Calculated properties

We ran r2SCAN+rVV10 on an interstitial carbon atom in BiSbTe3 (space group No. 10) (chemically ordered alloy) (remark: this charge state isn't settled) and found that its Bader charge on C for defect charge state q = +3 is -1.00 e and its Bader charge on C for defect charge state q = -2 is -1.32 e.
We ran DFT-r2SCAN on an interstitial carbon atom in zincblende ZnS (space group No. 216) and found that its Bader charge on C for defect charge state q = +3 is -0.43 e, its Bader charge on C for defect charge state q = +2 is -0.53 e, its Bader charge on C for defect charge state q = +1 is -0.97 e, its Bader charge on C for defect charge state q = -1 is -1.02 e and its Bader charge on C for defect charge state q = -2 is -1.10 e.